HSE06 gives C13H9N3O5 (P21) a calculated least direct gap of 3.06 eV and a calculated band gap with spin-orbit coupling of 2.96 eV.
r²SCAN predicts that NaCaPO4 (Cmcm) has a hole mass (along a) of 2.7 m_e, a hole mass (along c) of 4.0 m_e and a hole mass (along b) of 49 m_e.
r²SCAN predicts that Rh2ZrGa (I4/mmm) has a volume of 15.5 Å³ per atom.
r²SCAN predicts that Nb3Al3N (Fd-3m) has a plasma frequency of 2.71 eV, a rms Fermi velocity of 3.03 ×10⁵ m/s and a resistivity times mean free path of 21.2 ×10⁻¹⁶ Ω m².
r²SCAN predicts that BaMnIrAs2 (I-4m2) has a nearest neighbours (Ir–As) of 2.49 Å, a nearest neighbours (Mn–As) of 2.49 Å and a nearest neighbours (Ba–As) of 3.41 Å.
r²SCAN gives Ba2Au4In2Al (I4/mmm) an electrons per atom (filled shells, In 5p) of 2.3, a band centre from the Fermi level (filled shells, In 5p) of -2.94 eV, an electrons per atom (filled shells, Al 3p) of 2.7 and a band centre from the Fermi level (filled shells, Al 3p) of -3.21 eV.
r²SCAN predicts that Zr3PdZn2 (P4mm) has an electrons outside the atoms per formula unit of 0.27.
r²SCAN predicts that half-Heusler ZrRhSb has a shear modulus of 69.1 GPa, a Young's modulus of 180 GPa, a Poisson ratio of 0.30, a density of 8.41 g/cm³, a hydrostatic bulk modulus of 149 GPa and a universal anisotropy index of 0.01.
r²SCAN+rVV10 gives CuAuTe4 (P2/c) a nearest neighbours (Cu–Te) of 2.57 Å and a nearest neighbours (Au–Te) of 2.68 Å.
r²SCAN+rVV10 gives NaTlCe2Te4 (P2/m) a net magnetic moment of 0.25 μB per atom.
r²SCAN+rVV10 gives Cu2SiTe3 (Cc) a gap slope with pressure of 22.6 meV/GPa, a calculated gap slope with log volume of -1.39 eV, a calculated least direct gap slope with log volume of -3.55 eV and a hydrostatic bulk modulus of 61.7 GPa.
HSE06 gives UBr2Cl (Cmcm) a calculated least direct gap of 1.85 eV.
r²SCAN+rVV10 gives C12H14N4O2 (P21/c) a mean Bader basin volume (C) of 8.7 Å³, a mean Bader basin volume (H) of 5.9 Å³, a mean Bader basin volume (O) of 17.1 Å³ and a mean Bader basin volume (N) of 12.9 Å³.
r²SCAN gives Sc3Rh7As4 (C2/m) a plasma frequency of 2.65 eV, a rms Fermi velocity of 2.78 ×10⁵ m/s, a resistivity times mean free path of 21.6 ×10⁻¹⁶ Ω m², a lowest plasma frequency of 1.93 eV, a highest plasma frequency of 3.16 eV and a resistivity times mean free path along best axis of 15.7 ×10⁻¹⁶ Ω m².
r²SCAN+rVV10 gives C12H11CdCl2N5O3 (P-1) an elastic constant (C24) of -1.1 GPa, an elastic constant (C25) of -2.7 GPa, an elastic constant (C26) of 3.8 GPa, an elastic constant (C34) of -6.4 GPa, an elastic constant (C35) of -13.8 GPa and an elastic constant (C36) of 4.8 GPa.
r²SCAN+rVV10 predicts that AuIn4S3 (Pmmn) has a volume of 24.2 Å³ per atom.